Computed values

Calculations on an O atom (neighbours Zn at 1.92 Å (which has 4 O), In at 2.00 Å (4 O), In at 2.07 Å (6 O)) in InGaZnO4 (amorphous) (pristine structure from quench run 8, 1 eV line broadening, absolute energy scale set by the measured peak of ZnO) with r2SCAN with a full core hole (remark: not checked against measurements; a learned potential made the glass) yield a maximum cross-section σ_max of the 1st of 4 O K-edge absorption peaks of 0.83 Mb, a cross section at the 2nd of 4 maxima in the O K-edge NEXAFS of 0.68 Mb, an O K-edge XANES intensity at the top of peak 3 of 4 (as a cross section) of 0.67 Mb and a peak absorption cross section σ_peak at the oxygen K edge (4th peak out of 4) of 0.46 Mb.

Calculations on an O atom (of a hydroxyl; neighbours In at 2.18 Å (which has 6 O), In at 2.19 Å (6 O), In at 2.27 Å (5 O); H at 0.984 Å; 0.98 Å from the defect) at interstitial H (charge +1; as a hydroxyl; nearest metals In at 2.3 Å, In at 2.5 Å, In at 2.6 Å, Ga at 2.6 Å and In at 3.2 Å) in In-Ga-Zn oxide (amorphous, 5:1:3 metal atomic ratio) (convolved with a 1 eV broadening function, energies calibrated on the observed peak of ZnO) with r2SCAN with a full core hole (remark: not checked against measurements; a learned potential made the glass) yield a maximum cross-section σ_max of the 1st of 2 O K-edge absorption peaks of 1.48 Mb and a cross section at the 2nd of 2 maxima in the O K-edge NEXAFS of 0.99 Mb.

With r2SCAN with a full core hole, we obtain for an O atom (neighbours Ga at 1.85 Å (which has 4 O), Zn at 2.10 Å (4 O), In at 2.11 Å (5 O)) in amorphous In-Ga-Zn oxide (In:Ga:Zn = 1:3:2) (defect-free, quenched sample 2, 1 eV broadening, energy scale calibrated to ZnO's measured peak) (remark: not checked against measurements; a learned potential made the glass) a maximum cross-section σ_max of the 1st of 2 O K-edge absorption peaks of 1.13 Mb and a cross section at the 2nd of 2 maxima in the O K-edge NEXAFS of 0.43 Mb.

With r2SCAN with half a core hole, we obtain for an O atom (neighbours In at 2.08 Å (which has 5 O), In at 2.17 Å (5 O), In at 2.31 Å (6 O), In at 2.42 Å (6 O); 2.47 Å from the defect) at an O vacancy (charge +2; the missing O was bonded to 4 In; nearest metals In at 2.3 Å, In at 2.4 Å, In at 2.4 Å, In at 2.8 Å and In at 3.4 Å) in In-Ga-Zn oxide (amorphous, 10:1:1 metal atomic ratio) (convolved with a 1 eV broadening function, energies calibrated on the observed peak of ZnO) (remark: not checked against measurements; a learned potential made the glass) a maximum cross-section σ_max of the 1st of 4 O K-edge absorption peaks of 1.11 Mb, a cross section at the 2nd of 4 maxima in the O K-edge NEXAFS of 0.81 Mb, an O K-edge XANES intensity at the top of peak 3 of 4 (as a cross section) of 0.74 Mb and a peak absorption cross section σ_peak at the oxygen K edge (4th peak out of 4) of 0.51 Mb.

With r2SCAN with half a core hole, we obtain for an O atom (neighbours Ga at 1.80 Å (which has 4 O), Zn at 1.91 Å (4 O), Zn at 1.95 Å (4 O)) in In-Ga-Zn oxide (amorphous, 1:1:2 metal atomic ratio) (pristine structure from quench run 4, 1 eV line broadening, absolute energy scale set by the measured peak of ZnO) (remark: not checked against measurements; a learned potential made the glass) a maximum cross-section σ_max of the 1st of 2 O K-edge absorption peaks of 1.20 Mb and a cross section at the 2nd of 2 maxima in the O K-edge NEXAFS of 0.71 Mb.

With r2SCAN with half a core hole, we obtain for an O atom (neighbours Ga at 1.85 Å (which has 4 O), Ga at 1.87 Å (4 O), Zn at 1.99 Å (3 O); 2.55 Å from the defect) at an O vacancy (charge 0; the missing O was bonded to 1 In, 2 Ga and 1 Zn; nearest metals In at 1.4 Å, Ga at 1.8 Å, Zn at 2.5 Å, Ga at 2.5 Å and Ga at 3.5 Å) in In-Ga-Zn oxide (amorphous, 1:2:1 metal atomic ratio) (convolved with a 1 eV broadening function, energies calibrated on the observed peak of ZnO) (remark: not checked against measurements; a learned potential made the glass) a maximum cross-section σ_max of the 1st of 2 O K-edge absorption peaks of 1.22 Mb and a cross section at the 2nd of 2 maxima in the O K-edge NEXAFS of 0.63 Mb.

With LAK with a full core hole on r2SCAN geometries, we obtain for an O atom (neighbours Zn at 1.93 Å (which has 4 O), Zn at 1.94 Å (4 O), Zn at 1.94 Å (4 O), In at 2.16 Å (6 O)) in In-Ga-Zn oxide (amorphous, 1:1:4 metal atomic ratio) (pristine structure from quench run 2, 1 eV line broadening, absolute energy scale set by the measured peak of ZnO) (remark: not checked against measurements; a learned potential made the glass) a maximum cross-section σ_max of the 1st of 4 O K-edge absorption peaks of 0.84 Mb, a cross section at the 2nd of 4 maxima in the O K-edge NEXAFS of 0.80 Mb, an O K-edge XANES intensity at the top of peak 3 of 4 (as a cross section) of 0.80 Mb and a peak absorption cross section σ_peak at the oxygen K edge (4th peak out of 4) of 0.56 Mb.

Calculations on an O atom (neighbours In at 2.13 Å (which has 5 O), In at 2.16 Å (6 O), In at 2.22 Å (5 O), In at 2.31 Å (6 O)) in amorphous In-Ga oxide (In:Ga = 3:1) (defect-free, quenched sample 3, 1 eV broadening, energy scale calibrated to ZnO's measured peak) with LAK with a full core hole on r2SCAN geometries (remark: not checked against measurements; a learned potential made the glass) yield a maximum cross-section σ_max of the 1st of 3 O K-edge absorption peaks of 1.47 Mb, a cross section at the 2nd of 3 maxima in the O K-edge NEXAFS of 0.63 Mb and an O K-edge XANES intensity at the top of peak 3 of 3 (as a cross section) of 0.38 Mb.

Calculations on an O atom (neighbours Ga at 1.87 Å (which has 4 O), In at 2.04 Å (5 O), In at 2.19 Å (6 O)) in In-Ga-Zn oxide (amorphous, 4:2:3 metal atomic ratio) (pristine structure from quench run 1, 1 eV line broadening, absolute energy scale set by the measured peak of ZnO) with r2SCAN with a full core hole (remark: not checked against measurements; a learned potential made the glass) yield a maximum cross-section σ_max of the 1st of 2 O K-edge absorption peaks of 1.02 Mb and a cross section at the 2nd of 2 maxima in the O K-edge NEXAFS of 0.94 Mb.

Calculations on an O atom (of a hydroxyl; neighbours Ga at 1.88 Å (which has 4 O), Zn at 2.03 Å (4 O), Zn at 2.14 Å (6 O); H at 1.020 Å; 1.02 Å from the defect) at interstitial H (charge +1; as a hydroxyl; nearest metals Ga at 2.3 Å, Ga at 2.3 Å, Zn at 2.7 Å, In at 2.8 Å and Zn at 3.0 Å) in In-Ga-Zn oxide (amorphous, 2:1:2 metal atomic ratio) (convolved with a 1 eV broadening function, energies calibrated on the observed peak of ZnO) with r2SCAN with half a core hole (remark: not checked against measurements; a learned potential made the glass) yield a maximum cross-section σ_max of the 1st of 4 O K-edge absorption peaks of 1.22 Mb, a cross section at the 2nd of 4 maxima in the O K-edge NEXAFS of 1.28 Mb, an O K-edge XANES intensity at the top of peak 3 of 4 (as a cross section) of 1.12 Mb and a peak absorption cross section σ_peak at the oxygen K edge (4th peak out of 4) of 0.53 Mb.

With r2SCAN with half a core hole, we obtain for an O atom (neighbours Ga at 1.86 Å (which has 4 O), Ga at 1.90 Å (4 O), Ga at 1.94 Å (5 O)) in amorphous Ga2O3 (defect-free, quenched sample 4, 1 eV broadening, energy scale calibrated to ZnO's measured peak) (remark: not checked against measurements; a learned potential made the glass) a height of the only peak in the O K-edge absorption cross-section of 1.61 Mb.

Calculations on an O atom (neighbours Zn at 2.06 Å (which has 4 O), In at 2.09 Å (4 O), In at 2.12 Å (5 O); 2.04 Å from the defect) at an O vacancy (charge +2; the missing O was bonded to 4 In; nearest metals In at 1.8 Å, In at 2.2 Å, In at 2.2 Å, In at 2.8 Å and In at 3.6 Å) in In-Ga-Zn oxide (amorphous, 5:1:6 metal atomic ratio) (convolved with a 1 eV broadening function, energies calibrated on the observed peak of ZnO) with r2SCAN with a full core hole (remark: not checked against measurements; a learned potential made the glass; includes a lasting rearrangement of the glass) yield a maximum cross-section σ_max of the 1st of 3 O K-edge absorption peaks of 0.95 Mb, a cross section at the 2nd of 3 maxima in the O K-edge NEXAFS of 0.55 Mb and an O K-edge XANES intensity at the top of peak 3 of 3 (as a cross section) of 0.55 Mb.